DFT results

With r2SCAN, we obtain for orthorhombic Ca2PrRh in Cmcm, no. 63 a crystal density of 4.36 g/cm3, an E_compound − E_competing phases of 10 meV/atom and a N(E_F) of 0.47 per eV per atom.
Calculations on Li4YAs2 in R-3m with r2SCAN yield a crystal density of 3.74 g/cm3, an E_compound − E_competing phases of 32 meV/atom, a cohesive energy (E_coh) of 3.27 eV/atom and a N(E_F) of 0.24 per eV per atom.